Computed values

glassy Se0.525Sb0.24Ga0.12Ge0.115; a learned potential; mass per unit volume: 5.050 g/cm³; number density of atoms: 34.80 atoms/nm³; mean coordination number (MCN): 2.998
a-Mo0.59Nb0.25Ti0.16; r²SCAN (remark: a learned potential made the glass); density (d): 8.640 g/cm³; average CN: 12.9; mean bond length ⟨d⟩: 2.930 angstrom; per-atom formation energy: 0.220 eV per atom
a-Co0.75Hf0.14B0.11; r²SCAN (remark: a learned potential made the glass); density (d): 10.07 g/cm³; average CN: 12.2; mean bond length ⟨d⟩: 2.537 angstrom; per-atom formation energy: -0.0498 eV per atom
glassy Si-Ba-Al-Zr-O (cation ratio Si:Ba:Al:Zr = 46:22:16:16); r²SCAN+rVV10 (remark: a learned potential made the glass); density (d): 3.693 g/cm³; Young modulus: 65.3 GPa; average coordination number of the cations: 5.14; mean bond length ⟨d⟩: 2.136 angstrom; per-atom formation energy: -3.23 eV per atom